First-principles data

Formula & Symmetry & System & Theory & Remark & Result \\
\hline
cubic Mg-Nb-Zn compound MgNbZn$_2$ & Fm$\bar{3}$m & - & DFT (LDA) & - & volume 15.3 Å3/atom \\
tetragonal Co-Ni-Al compound CoNiAl$_2$ & P4/mmm & - & DFT (PBEsol) & - & formation enthalpy -0.63 eV atom⁻¹ \\
ZrAl2 & P6/mmm & -4.5% uniaxial strain along [1-100], other dimensions held & hybrid DFT (HSE06) & - & mean density of states in a window of roughly ±0.2 eV centred on E$_F$ 0.281 states/eV per atom; mean magnitude of the group velocity on the Fermi surface 8.328 10⁵ m/s; energy difference ΔE with respect to the unstrained lattice 27.93 meV per atom; stress along the uniaxial loading direction (positive for tension) -11.85 GPa \\
orthorhombic Cd$_2$HgSTe$_3$Zn & Amm2 & - & PET-OMat-S (machine-learned potential) & - & formation enthalpy -0.37 eV atom⁻¹ \\
rhombohedral Mg-Cu-In compound Mg$_4$Cu$_2$In & R$\bar{3}$m & - & DFT (r2SCAN) & - & crystal density 4.315 g cm⁻³; average distance from each atom to its closest neighbor 2.695 Å; lattice parameter a 4.584 Å; unit-cell edge length c 21.52 Å; ⟨d⟩ from the Cu site to its 11 NNs 2.884 Å \\
TiSe2 & Pbcn & - & DFT (r2SCAN) & without LO-TO splitting & top zone-centre optical mode 322 cm⁻¹ \\
rhombohedral scandium gallium nitride (ScGaN$_2$) & R3m & - & B3PW91 & - & theoretical band gap 3.69 eV \\
hexagonal Hf-Zr-In compound HfZrIn & P6$_3$/mmc & - & BEEF-vdW & - & formation enthalpy -0.14 eV atom⁻¹ \\
cubic V-Rh compound VRh$_7$ & Fm$\bar{3}$m & - & DFT (r2SCAN) & - & crystal density 11.79 g cm⁻³; average distance from each atom to its closest neighbor 2.678 Å; lattice parameter a 7.574 Å; ⟨d⟩ from the V site to its 12 NNs 2.678 Å \\
tetragonal Al$_3$BN$_2$P$_2$ & P$\bar{4}$m2 & - & GW (G₀W₀@PBE) & - & theoretical band gap 1.14 eV \\
monoclinic cadmium mercury sulfide (CdHgS$_2$) & C2 & (010)-plane biaxial strain: +1.2% & DFT (r2SCAN) & doubtful: two programs disagree under PBEsol & smallest first-neighbour distance of sulfur 2.408 Å \\
monoclinic magnesium beryllium telluride (MgBe$_2$Te$_3$) & Cc & - & hybrid DFT (HSE06) & - & theoretical band gap 2.80 eV \\
tetragonal SbTeY$_2$ & P4/mmm & - & PET-OMAD-S (machine-learned potential) & - & formation enthalpy -1.34 eV atom⁻¹ \\
tetragonal Sr-Zn-Ga compound SrZn$_3$Ga & I4mm & - & DFT (PBEsol) & - & formation enthalpy -0.29 eV atom⁻¹ \\
tetragonal iridium silicide (Ir$_3$Si) & P4/mmm & - & DFT (PBEsol) & - & Debye characteristic temperature from elastic data 356.9 K \\
LaTaO4 & I41/a & - & DFT (PBEsol) & - & lowest zone-center optical phonon frequency (negative if imaginary) 57.93 cm⁻¹ \\
RbLuTe2 & R-3m & on the lattice of CsLuTe2 & DFT (PBEsol) & - & lowest zone-center optical phonon frequency (negative if imaginary) 51.63 cm⁻¹; direction-averaged optical dielectric constant 6.733; long-wavelength refractive index n$_∞$ averaged over polarisation directions 2.595; extraordinary minus ordinary refractive index -0.419 \\
trigonal Al$_3$As$_3$InSb & P3m1 & (10$\bar{1}$0)-plane biaxial strain: -3% & hybrid DFT (HSE06) & - & volume 24.8 Å3/atom \\
rhombohedral cadmium gallium bismuth sulfide (CdGa$_4$Bi$_4$S) & R3m & - & MACE-MPA-0 (machine-learned potential) & - & B$_0$ 44 GPa \\
W3Te4 & P63/m & -1.5% uniaxial strain along [1-100] & DFT (r2SCAN) & - & lowest zone-center optical phonon frequency (negative if imaginary) 47.21 cm⁻¹ \\
rhombohedral Ge$_5$N$_8$Sn & R$\bar{3}$m & - & PET-MAD-S 1.6 (machine-learned potential) & - & lowest zone-center optical phonon frequency (negative if imaginary) 126.9 cm⁻¹; average lattice thermal conductivity at room temperature 30.30 W/mK; κ$_L$ perpendicular to c at room temperature 27.94 W/mK; κ$_{ph}$ ∥ c at room temperature 35.03 W/mK; lattice thermal conductivity (κ$_{xx}$ + κ$_{yy}$ + κ$_{zz}$)/3 at room temperature with one isotope per element 32.55 W/mK \\
rhombohedral Ge$_3$Si$_5$Sn$_2$ & R3m & - & DFT (LDA) & - & formation enthalpy 0.09 eV atom⁻¹ \\
Ti3Pt & Pm-3n & -1% biaxial strain in the (111) plane & hybrid DFT (HSE06) & without LO-TO splitting & top zone-centre optical mode 311 cm⁻¹ \\
TaW5Ti2 & I4/mmm & - & DFT (PBEsol) & - & volume 15.8 Å3/atom \\
orthorhombic rubidium platinum hydride (RbPtH$_2$) & Cmcm & - & HSEsol & without LO-TO splitting & top zone-centre optical mode 1663 cm⁻¹ \\
monoclinic hafnium zirconium oxide (HfZrO$_4$) & Pc & - & DFT (LDA) & doubtful: it includes the strain energy of another functional's geometry & formation enthalpy -3.94 eV atom⁻¹ \\
cubic Mg-Sc-Cu-Zn compound MgScCuZn & F$\bar{4}$3m & - & DFT (LDA) & - & mean density of states in a window of roughly ±0.2 eV centred on E$_F$ 0.518 states/eV per atom; mean magnitude of the group velocity on the Fermi surface 5.239 10⁵ m/s \\
trigonal AsF$_2$O$_6$PTi & P3m1 & - & DFT (PBEsol) & doubtful: it includes the strain energy of another functional's geometry & ΔE$_{mix}$ vs. P$\bar{3}$m1 TiP$_2$O$_6$F$_2$ and P$\bar{3}$m1 TiAs$_2$O$_6$F$_2$ 8.370 meV per atom \\
VZnGa2 & P4/mmm & - & hybrid DFT (HSE06) & - & volume 14.7 Å3/atom \\
Fe3GaSn2 & P6/mmm & - & BEEF-vdW & - & formation enthalpy -0.03 eV atom⁻¹ \\
monoclinic Ni-Cu-Zn compound Ni$_2$CuZn & C2/m & using the Ir$_2$CuZn cell parameters & DFT (r2SCAN) & - & mean density of states in a window of roughly ±0.2 eV centred on E$_F$ 0.720 states/eV per atom; mean magnitude of the group velocity on the Fermi surface 3.892 10⁵ m/s; spin polarisation near the Fermi level -40.66 %; highest spin magnetic moment among all atomic sites 0.499 μ_B \\
CdIn4P4Se & R3m & - & r²SCAN+D3(BJ)-ATM & - & electron effective mass m* 0.08 mₑ \\